First-principles data

When Ti8C3N4 (C2/m) is calculated with hybrid DFT (HSE06), the density of states N(E) averaged over approximately E$_{F}$ ± 0.4 eV is 0.230 states/eV per atom. When triclinic Ta$_{3}$WCo$_{6}$ (No. 1) is calculated with DFT (PBEsol), the density of states N(E) averaged over approximately E$_{F}$ ± 0.4 eV is 0.889 states/eV per atom and the ΔE$_{mix}$ vs. Fdd2 Ta$_{2}$Co$_{3}$ and Fdd2 W$_{2}$Co$_{3}$ is -2.169 meV atom⁻¹. When a neutral vacancy on the Y sublattice in tetragonal Y$_{2}$MnPt$_{3}$Ga$_{4}$ (No. 115) (30-atom cell) is calculated with DFT (PBEsol), the density of states N(E) averaged over approximately E$_{F}$ ± 0.4 eV is 0.580 states/eV per atom, the electron spin polarization in an energy window around E$_{F}$ is -14.70 %, the total spin magnetic moment of the cell is 8.425 μB and the largest atomic spin magnetic moment is 3.041 μB. We ran DFT (r2SCAN) on monoclinic Mg$_{6}$Tl$_{3}$InGa$_{6}$ (No. 5) and found that its density of states N(E) averaged over approximately E$_{F}$ ± 0.4 eV is 0.347 states/eV per atom. When a Br-for-Se substitution (4-fold site) in Chevrel-phase Mo$_{6}$BiSe$_{8}$ (1 in 16) is calculated with r2SCAN+SOC (remark: doubtful: the cells may differ in a second way, such as a distortion that only some of them made, so their differences needn't come from the stated change), the density of states N(E) averaged over approximately E$_{F}$ ± 0.4 eV is 0.379 states/eV per atom. When a Cd-for-Nb substitution (12-fold site) in tetragonal Nb$_{5}$Te$_{4}$ (No. 87) (1 in 15) is calculated with DFT (r2SCAN), the density of states N(E) averaged over approximately E$_{F}$ ± 0.4 eV is 0.647 states/eV per atom. We ran DFT (PBEsol) on tetragonal Sc$_{2}$LiGa$_{2}$ (No. 127) and found that its density of states N(E) averaged over approximately E$_{F}$ ± 0.4 eV is 0.730 states/eV per atom. When tetragonal HfRh$_{2}$Ag (No. 123) is calculated with r2SCAN+SOC, the density of states N(E) averaged over approximately E$_{F}$ ± 0.4 eV is 0.804 states/eV per atom.